DFT results

We ran r²SCAN+rVV10 on Bi2Sb2TeSe5 (P2/m) and found that its compression modulus is 34 GPa.

When Hf5TiC6 (P-3m1) is calculated with DFT (r2SCAN), the compression modulus is 246 GPa.

We ran DFT (r2SCAN) on ZrZnTl (P63/mmc) and found that its compression modulus is 103 GPa.

When monoclinic Sc2CuSbTe2 (P2/m) is calculated with r²SCAN+rVV10, the compression modulus is 58 GPa.